Calculated properties

Task: estimate the r2SCAN shifted to the HSE06 gap result for CuGaGeS₄ [I4̄].
Answer: refractive index at 589 nm (across c) 2.79 and refractive index at 589 nm (along c) 2.70

Q: What does r2SCAN+U give for Rb₃PuF₇ [Cm]?
A: The other spins edge below the valence band top is 1.33 eV and the other spins edge above the conduction band bottom is 1.02 eV.

Task: estimate the r2SCAN+U result for Ba₂BiCu₃O₆ [P4/mmm].
Answer: energy above hull 38 meV/atom, density 7.05 g/cm³ and formation energy with spin-orbit coupling -1.585 eV/atom

Q: What does r²SCAN give for Nb₂Co₂Pt [P4/mbm]?
A: The reflectance (450 nm) is 57 %, the reflectance (550 nm) is 54 %, the reflectance (633 nm) is 56 % and the reflectance (650 nm) is 56 %.

Task: estimate the r²SCAN result for Ba₄Pt₃Ag [Pmm2].
Answer: wavelength (dip in reflectance) 580 nm and reflectance (dip in reflectance) 40 %

Q: What does r²SCAN give for AgCu₂TeS [P2₁/m]?
A: The bulk modulus is 48 GPa.

Q: What does r²SCAN give for BaMg₆Ag₂ [P4/mmm]?
A: The wavelength (dip in reflectance) is 610 nm and the reflectance (dip in reflectance) is 76 %.

Q: What does r²SCAN give for BiAlRuO6 [P42nm]?
A: The magnetic moment is 0.00 μB per atom.

Q: What does r2SCAN+rVV10 give for InSn₂Se₃ [Immm]?
A: The mean Bader charge (In) is 0.86 e, the mean Bader charge (Sn) is 0.92 e and the mean Bader charge (Se) is -0.90 e.

Q: What does r²SCAN give for In₁₅SnO₂₄ [R3̄]?
A: The resistivity times mean free path along worst axis is 84.0 ×10⁻¹⁶ Ω m².

Task: estimate the r2SCAN+rVV10 result for C₁₃H₁₆N₂O₄ [P1̄].
Answer: mean Bader charge (C) 0.33 e, mean Bader charge (H) 0.21 e, mean Bader charge (O) -1.25 e and mean Bader charge (N) -1.31 e

Q: What does r²SCAN give for Ba₄CaCu₂O₆(CO₃) [Amm2] (remark: Its Cu is formally divalent, but has no moment here. Opposed spins weren't tried, and may lie lower and have a far wider gap, so this state and its values may be false)?
A: The electron effective mass is 1.10 electron masses.

Task: estimate the r2SCAN+rVV10 result for ordered HgTe₀.₂S₀.₈ [P3m1].
Answer: plasma frequency 0.57 eV, rms Fermi velocity 2.61 ×10⁵ m/s, resistivity times mean free path 469 ×10⁻¹⁶ Ω m², lowest plasma frequency 0.23 eV, highest plasma frequency 0.68 eV and resistivity times mean free path along best axis 330 ×10⁻¹⁶ Ω m²

Q: What does r²SCAN give for MgV₃Ru₄ [P4/mmm]?
A: The resistivity times mean free path along worst axis is 111 ×10⁻¹⁶ Ω m² and the spin polarisation of current is 11 %.

Q: What does r²SCAN give for Ca₂PdAu₃In₂ [P3m1]?
A: The nearest neighbours (Pd–In) is 2.77 Å, the nearest neighbours (Au–In) is 2.85 Å, the nearest neighbours (Ca–Pd) is 3.00 Å and the nearest neighbours (Ca–Au) is 3.04 Å.

Task: estimate the HSE result for Ca2MnTaO6 [P21/c].
Answer: calculated least direct gap 2.45 eV and calculated band gap with spin-orbit coupling 1.90 eV

Q: What does r²SCAN give for Y₂Pd₃P [Fmmm]?
A: The colour CIELAB (L*) is 79, the colour CIELAB (a*) is 1, the colour CIELAB (b*) is 10 and the colour CIELAB (C*) is 10.

Q: What does r²SCAN give for Sr3Ag4Sn4 [Immm]?
A: The formation energy is -0.41 eV per atom.

Q: What does r2SCAN+U give for Li₄CuCo₅O₁₂ [C2/m]?
A: The density is 4.89 g/cm³.

Task: estimate the r²SCAN result for ScTaRuRh [F-43m].
Answer: colour CIELAB (L*) 72, colour CIELAB (a*) 2, colour CIELAB (b*) 1 and colour CIELAB (C*) 2

Q: What does r²SCAN give for MgB2H6 [P1]?
A: The nearest neighbours (B–H) is 1.22 Å and the nearest neighbours (Mg–H) is 1.94 Å.

Task: estimate the r2SCAN+rVV10 result for Ba₃Pt₂Bi₃ [Cmcm].
Answer: states at the Fermi level 0.37 per eV per atom

Task: estimate the r²SCAN result for Zr₂Ru₅AlSi₂ [P4/mbm].
Answer: field gradient Vzz (Zr) -5.54 ×10²¹ V/m², field gradient's asymmetry (Zr) 0.01, quadrupole coupling size (Zr) 23.6 MHz, highest NQR line (Zr) 7.07 MHz, field gradient Vzz (Al) 0.96 ×10²¹ V/m² and field gradient's asymmetry (Al) 0.00

Task: estimate the r²SCAN result for MgB2O4 [C2/c].
Answer: electron mass (at 9° from a) 0.46 m_e, electron mass (along b) 0.53 m_e and electron mass (at 9° from the normal to the ab plane) 0.87 m_e